Sn₂Pb₂SeTe₃ in Cmmm, #65, at 2 GPa | r2SCAN meta-GGA | longest Sn–X distance (X = first-shell neighbor) 3.210 angstrom | volumetric strain -4.023 %
Cd₄SnSiO₈ in P2/m, #10, at 1.5 GPa | r2SCAN meta-GGA | longest Sn–X distance (X = first-shell neighbor) 2.072 angstrom | volumetric strain -0.907 %
Sn₃O₄ (tritin tetroxide) in P2₁/c, #14, -3% biaxial strain in the (100) plane | r2SCAN+rVV10 | longest Sn–X distance (X = first-shell neighbor) 2.105 angstrom | relative change in the (100) interplanar spacing 1.914 %
ZnSnGePAs in P1, #1, +2% biaxial strain in the (001) plane | r2SCAN meta-GGA | longest Sn–X distance (X = first-shell neighbor) 2.708 angstrom | relative change in the (001) interplanar spacing -0.980 %
ordered Sn₀.₇₅Si₀.₂₅ in Imm2, #44, at 1.5 GPa | r2SCAN meta-GGA | longest Sn–X distance (X = first-shell neighbor) 2.828 angstrom | volumetric strain -2.736 %
Ag4Zn2SnSiO8 in P1 | HSE06 hybrid DFT | longest Sn–X distance (X = first-shell neighbor) 1.956 angstrom
PbSnO3 in C2/m, -1.5% biaxial strain in the (001) plane | r2SCAN+rVV10 | longest Sn–X distance (X = first-shell neighbor) 2.153 angstrom | relative change in the (001) interplanar spacing 1.149 %
Sn₄GeSiC₂ in Pm, #6, +4.5% uniaxial strain along [100] | r2SCAN meta-GGA | longest Sn–X distance (X = first-shell neighbor) 2.955 angstrom | average Poisson strain -1.264 %
VSn₂PtS₈ in P2/m, #10, -1.2% uniaxial strain along [100] | rev-vdW-DF2 | longest Sn–X distance (X = first-shell neighbor) 2.565 angstrom | average Poisson strain 0.469 %
Sr4Ag3Sn in Pmm2, +3% biaxial strain in the (001) plane | r2SCAN meta-GGA | longest Sn–X distance (X = first-shell neighbor) 2.958 angstrom | relative change in the (001) interplanar spacing -2.668 %
Si4Ge3Sn in Amm2, at 4 GPa | HSE06 hybrid DFT | longest Sn–X distance (X = first-shell neighbor) 2.505 angstrom | volumetric strain -4.495 %
Pd2Au8InSn in P-1, -2.25% biaxial strain in the (001) plane | r2SCAN meta-GGA | longest Sn–X distance (X = first-shell neighbor) 3.119 angstrom | relative change in the (001) interplanar spacing 3.897 %
SnC₂N₂Se₂ in P-1, #2, at 3 GPa | r2SCAN+rVV10 | longest Sn–X distance (X = first-shell neighbor) 2.307 angstrom | volumetric strain -11.91 %
Cu₄ZnHgSn₂Se₆Te₂ in Cm, #8, -1.5% uniaxial strain along [010] | r2SCAN meta-GGA | longest Sn–X distance (X = first-shell neighbor) 2.794 angstrom | average Poisson strain 0.469 %
Sn₂PtSe₆ in C2/m, #12, +2% biaxial strain in the (001) plane | r2SCAN+rVV10 | longest Sn–X distance (X = first-shell neighbor) 2.742 angstrom | relative change in the (001) interplanar spacing -2.119 %
AgSnTlS3 in Cmcm, -1.6% biaxial strain in the (001) plane | r2SCAN meta-GGA | longest Sn–X distance (X = first-shell neighbor) 3.004 angstrom | relative change in the (001) interplanar spacing 0.911 %
SnTe (tin monotelluride) in Pnma, #62 | r2SCAN+rVV10 | longest Sn–X distance (X = first-shell neighbor) 2.988 angstrom
Ca₂SnO₄ (calcium orthostannate) in Pbam, #55, +3% biaxial strain in the (100) plane | HSE06 hybrid DFT | longest Sn–X distance (X = first-shell neighbor) 2.168 angstrom | relative change in the (100) interplanar spacing -1.674 %
Ga4SnSb2Te in Fmm2, +0.8% biaxial strain in the (001) plane | r2SCAN meta-GGA | longest Sn–X distance (X = first-shell neighbor) 2.617 angstrom | relative change in the (001) interplanar spacing -0.672 %
HfZrSn₂S₈ in C2/m, #12, +1.2% biaxial strain in the (001) plane | r2SCAN meta-GGA | longest Sn–X distance (X = first-shell neighbor) 2.628 angstrom | relative change in the (001) interplanar spacing -0.528 %
ordered SnSe₀.₅Te₀.₅ in Pmn2₁, #31, +2.4% uniaxial strain along [100] | r2SCAN+rVV10 | longest Sn–X distance (X = first-shell neighbor) 2.976 angstrom | average Poisson strain -0.936 %
In₅Sn₂ in C2/m, #12, +1% uniaxial strain along [100] | r2SCAN meta-GGA | longest Sn–X distance (X = first-shell neighbor) 3.451 angstrom | average Poisson strain -0.305 %
WTiSn2Se8 in C2/m, -0.5% biaxial strain in the (001) plane | r2SCAN meta-GGA | longest Sn–X distance (X = first-shell neighbor) 2.745 angstrom | relative change in the (001) interplanar spacing 0.231 %
Pb₂CSn in Ama2, #40, +0.5% biaxial strain in the (001) plane | r2SCAN meta-GGA | longest Sn–X distance (X = first-shell neighbor) 2.142 angstrom | relative change in the (001) interplanar spacing -0.173 %
NiAgSn₂ in P2₁/m, #11, -1.5% uniaxial strain along [010] | DFT (PBEsol) | longest Sn–X distance (X = first-shell neighbor) 3.401 angstrom | average Poisson strain 0.812 %
Sn₃Bi₂Se₃Te₃ in C2/m, #12, +3% biaxial strain in the (010) plane | r2SCAN meta-GGA | longest Sn–X distance (X = first-shell neighbor) 3.303 angstrom | relative change in the (010) interplanar spacing -0.769 %
Ba2RhPdSn4 in Amm2, at 3 GPa | r2SCAN meta-GGA | longest Sn–X distance (X = first-shell neighbor) 3.154 angstrom | volumetric strain -4.822 %
K3AuSn4 in Pmmn, at 1 GPa | HSE06 hybrid DFT | longest Sn–X distance (X = first-shell neighbor) 3.119 angstrom | volumetric strain -5.661 %
SnGe₅Se₁₂ in C2, #5, +2% uniaxial strain along [100] | r2SCAN meta-GGA | longest Sn–X distance (X = first-shell neighbor) 2.561 angstrom
ordered Sn₀.₅Ge₀.₅ in Amm2, #38, -0.5% uniaxial strain along [100] | r2SCAN meta-GGA | longest Sn–X distance (X = first-shell neighbor) 3.513 angstrom | average Poisson strain 0.174 %
alpha-tin(II) sulfide in Pnma, #62, +1.6% biaxial strain in the (001) plane | r2SCAN meta-GGA | longest Sn–X distance (X = first-shell neighbor) 2.663 angstrom | relative change in the (001) interplanar spacing -2.213 %
Ti₃Sn in Pmmn, #59, +2% uniaxial strain along [001] | r2SCAN meta-GGA | longest Sn–X distance (X = first-shell neighbor) 3.120 angstrom | average Poisson strain -0.500 %